At the DFT-PBEsol level, Cs4RbKBi2 (space group P-6) shows a density of states within about 0.4 eV of the Fermi level of 0.739 states/eV per atom and an energy relative to the P-6m2 order of -0.945 meV/atom. According to optPBE-vdW, YRu₃AlSn (space group P6₃/mmc) has a density of states within about 0.4 eV of the Fermi level of 1.172 states/eV per atom and an energy relative to the P-6m2 order of 24.23 meV/atom.